With PBEsol+D3, we obtain for CsRbLi2Mg2O4 (Cm) (remark: doubtful) a hole conductivity effective mass (directional harmonic mean) of 2.664 m_0.
Calculations on Cs2TeO3 (P321) with r2SCAN+D3(BJ) yield a formation enthalpy of -1.65 eV/atom.
With HSE06+D3(BJ), we obtain for PSI (C2/m) a theoretical Eg of 1.40 eV.
Calculations on Mg2GeO4 (Fd-3m) with r2SCAN meta-GGA yield a static dielectric constant of 8.0.
With optB88-vdW, we obtain for Mg4Hg3S6Se (R3m) (at 1 GPa) a V/N of 24.9 Å^3/atom.
With BEEF-vdW, we obtain for Sc3AuZn3Si2 (P-62m) a mean density of states in a window of roughly ±0.2 eV centred on EF of 0.277 states/eV per atom.
Calculations on BaAgAuTe2 (Cmme) with B1WC yield a theoretical Eg of 1.34 eV.
With PET-MAD-S 1.6 (machine-learned potential), we obtain for Ga5NP4 (Imm2) a lowest zone-center optical phonon frequency (negative if imaginary) of 84.61 1/cm, a mean κ_lat (T = 300 K) of 27.91 W/m-K and a Tr(κL)/3 at 300 K with zero isotopic mass variance of 28.91 W/m-K.